First-principles data

| formula | space group | measured | method | result |
|---|---|---|---|---|
| VTl3Se2S2 | #42 | - | r²SCAN+rVV10 | minimum vanadium–sulfur bond distance d_min 2.14 Å; minimum vanadium–selenium bond distance d_min 2.29 Å; minimum thallium–sulfur bond distance d_min 3.04 Å |
| Ca3Sr4Ba5 | #2 | - | r²SCAN | ω_p 1.49 eV; Fermi-surface rms average of v_F 2.74 ×10⁵ m/s; ρ·λ 66.6 ×10⁻¹⁶ Ω m²; ħω_p,min 1.33 eV; ħω_p (max) 1.68 eV; resistivity × MFP along the best axis 52.8 ×10⁻¹⁶ Ω m² |
| Pb2Zn3P2O14Te2 | #14 | Pb2Zn3P2O14Te2 (monoclinic): density = 6.003 g/cm³ (calculated from X-ray cell) | r²SCAN | convex hull distance ΔE_hull 0.0 meV per atom; crystal binding energy relative to isolated atoms 4.43 eV per atom; density ρ 6.03 g/cc; heat of formation with spin-orbit effects included -1.737 eV per atom |
| M'-type gadolinium tantalate | - | - | HSE | computed E_gap 5.67 eV |